First-principles data

Q: What does r²SCAN give for the CeHf7O16(10-1) surface [P-1, triclinic]?
A: The surface energy σ is 1.35 J/m².

Q: What does r²SCAN give for the hexagonal diamond silicon(21-30) surface [P63/mmc, hexagonal]?
A: The surface energy σ is 1.40 J/m².
As measured, Si (Fd-3m) has a surface energy of 1.24 J/m² (single crystal, solid-vapour).

Q: What does r²SCAN give for the Ba7Sr8PrO16(10-11) surface [R-3m, rhombohedral]?
A: The surface energy σ is 0.64 J/m².

Q: What does r²SCAN give for the Ca2Pt4Al3(021) surface [Cmce, orthorhombic]?
A: The surface energy σ is 1.35 J/m².

Task: estimate the r²SCAN result for the Zr3InN(010) surface [Cmcm, orthorhombic].
Answer: surface energy σ 1.76 J/m²

Task: estimate the r²SCAN result for the (11-20) surface of Sc2Ti4O9 [P-3c1].
Answer: surface energy σ 1.37 J/m²

Task: estimate the r2SCAN+rVV10 result for the (110) surface of LiCd2InTe4 [I-42m].
Answer: surface energy σ 0.40 J/m²

Q: What does r²SCAN give for the (041) surface of Th2Al3Si4 [Cmce]?
A: The surface energy σ is 1.01 J/m².

Q: What does r²SCAN give for the FeNi3Be2(102) surface [P4/mmm, tetragonal]?
A: The surface energy σ is 2.63 J/m².

Q: What does r²SCAN give for the Y2In(110) surface [P63/mmc, hexagonal] (remark: perhaps lowered by a distortion)?
A: The surface energy σ is 1.10 J/m².

Q: What does r2SCAN+U give for the (001) surface of Ni2GaO2(BO3) [Pbam]?
A: The surface energy σ is 1.23 J/m².

Task: estimate the r2SCAN+rVV10 result for the Ba2F5(0001) surface [R-3m, rhombohedral].
Answer: surface energy σ 0.36 J/m²

Q: What does r²SCAN give for the (1-10) surface of Bi16HfO19(SO3)7 [P1] (remark: perhaps lowered by a distortion)?
A: The surface energy σ is 0.51 J/m².

Task: estimate the r²SCAN result for the Th3Ni3Sn4(321) surface [I-43d, cubic] (spin-paired calculation).
Answer: surface energy σ 1.27 J/m²

Task: estimate the r²SCAN result for the CuIn3P2S2(001) surface [P-4m2, tetragonal] (remark: may be polar).
Answer: surface energy σ 0.93 J/m²

Task: estimate the r2SCAN+rVV10 result for a (112)-oriented surface of pentatungsten trisilicide (W5Si3) [I4/mcm, tetragonal].
Answer: surface energy σ 2.78 J/m²

Task: estimate the r²SCAN result for the Zr3Cu2Zn(211) surface [Fd-3m, cubic].
Answer: surface energy σ 1.85 J/m²

Q: What does r2SCAN+rVV10 give for the BaEr2Se4(101) surface [Pnma, orthorhombic]?
A: The surface energy σ is 0.82 J/m².

Task: estimate the r²SCAN result for the Sc12Co6In(301) surface [Im-3, cubic].
Answer: surface energy σ 1.57 J/m²

Task: estimate the r²SCAN result for the HfBe5(21-31) surface [P6/mmm, hexagonal].
Answer: surface energy σ 2.85 J/m²

Q: What does r2SCAN+rVV10 give for a (0001)-oriented surface of magnesium indium selenide (MgIn2Se4) [R-3m, rhombohedral]?
A: The surface energy σ is 0.13 J/m².

Q: What does r²SCAN give for the (310) surface of Sc3MgN [Pm-3m]?
A: The surface energy σ is 1.56 J/m².

Task: estimate the r2SCAN+rVV10 result for the Cs2Ba2(CO3)3(211) surface [I213, cubic].
Answer: surface energy σ 0.64 J/m²

Q: What does r²SCAN give for the (10-12) surface of Hf4AlC2N [P63/mmc]?
A: The surface energy σ is 2.15 J/m².

Q: What does PBEsol give for the CoNi3Ge4(111) surface [Pm, monoclinic] (spin-paired calculation)?
A: The surface energy σ is 1.68 J/m².

Task: estimate the r²SCAN result for the Ti3O2(10-11) surface [R-3c, rhombohedral].
Answer: surface energy σ 1.89 J/m²

Q: What does r²SCAN give for the ScFe4Al8(211) surface [I4/mmm, tetragonal]?
A: The surface energy σ is 1.96 J/m².

Q: What does r²SCAN give for the Ba2Ta5O9(101) surface [P4/mmm, tetragonal]?
A: The surface energy σ is 1.58 J/m².

Q: What does r²SCAN give for the (332) surface of Mg4PtCu [I422]?
A: The surface energy σ is 1.13 J/m².

Task: estimate the r²SCAN result for the Hf2ZnAl3(02-21) surface [R-3m, rhombohedral].
Answer: surface energy σ 1.91 J/m²

Q: What does r²SCAN give for the PbHf2O5(001) surface [Cmmm, orthorhombic] (remark: perhaps lowered by a distortion)?
A: The surface energy σ is 0.92 J/m².

Task: estimate the r²SCAN result for the Sc6TeSe3(001) surface [P21/m, monoclinic].
Answer: surface energy σ 0.76 J/m²